{"compound": "BaCeN2", "space_group": "R-3m", "system": "start: r²SCAN, carriers: electrons", "method": "G₀W₀@r²SCAN, with spin-orbit coupling where it matters, averaged at 300 K, over all directions", "mean G₀W₀ electron effective mass [mₑ]": 0.28}
{"compound": "rhombohedral Na4CdP2", "space_group": "R-3m, no. 166", "method": "G₀W₀@r²SCAN, with spin-orbit coupling where it matters, averaged at 300 K, over all directions", "mean G₀W₀ electron effective mass [mₑ]": 0.22}
{"compound": "rhombohedral HgTiO3", "space_group": "R-3, no. 148", "method": "G₀W₀@r²SCAN, with spin-orbit coupling where it matters, averaged at 300 K, over all directions", "mean G₀W₀ electron effective mass [mₑ]": 0.63}
{"compound": "PtS2", "space_group": "Fd-3m", "method": "G₀W₀@r²SCAN, with spin-orbit coupling where it matters, averaged at 300 K, over all directions", "mean G₀W₀ electron effective mass [mₑ]": 0.59}
{"compound": "RbTaO3", "space_group": "Pm-3m", "method": "G₀W₀@r²SCAN, with spin-orbit coupling where it matters, averaged at 300 K, over all directions", "mean G₀W₀ electron effective mass [mₑ]": 0.47}
{"compound": "KNbS2", "space_group": "P-6m2", "method": "G₀W₀@r²SCAN, with spin-orbit coupling where it matters, averaged at 300 K, over all directions", "mean G₀W₀ electron effective mass [mₑ]": 0.90}
{"compound": "trigonal PdZrS2", "space_group": "P3m1, no. 156", "method": "G₀W₀@r²SCAN, with spin-orbit coupling where it matters, averaged at 300 K, over all directions", "mean G₀W₀ electron effective mass [mₑ]": 1.24}
{"compound": "trigonal ordered Rb0.5Na0.5NbSe2", "space_group": "P-3m1, no. 164", "system": "start: r²SCAN, carriers: electrons", "method": "G₀W₀@r²SCAN, with spin-orbit coupling where it matters, averaged at 300 K, over all directions", "mean G₀W₀ electron effective mass [mₑ]": 0.92}
{"compound": "rhombohedral Cs2Pd3PtSe6", "space_group": "R-3m, no. 166", "system": "start: r²SCAN, carriers: electrons", "method": "G₀W₀@r²SCAN, with spin-orbit coupling where it matters, averaged at 300 K, over all directions", "mean G₀W₀ electron effective mass [mₑ]": 0.73}
{"compound": "trigonal Zr2N2S", "space_group": "P-3m1, no. 164", "method": "G₀W₀@r²SCAN, with spin-orbit coupling where it matters, averaged at 300 K, over all directions", "mean G₀W₀ electron effective mass [mₑ]": 0.41}